Calculations on W impurity at the Ni site of the NiSi(010)/Si(001) heterointerface (1.69×10¹⁴ cm⁻²) with DFT-r2SCAN (remark: an idealized interface; this method failed its lab check) yield an electron barrier of 0.55 eV and a hole barrier of 0.23 eV.